HSE06 predicts that CsMnSbCl6 (P312) has a maximum absolute site-projected moment within Mn spheres of 4.51 μ_B.